Computed values

Calculations on W substituting for Ti in Sn2TiO4 (P42/mbc) (1 in 4) with optB88-vdW yield a calculated E_LUMO − E_HOMO of 0.000 eV.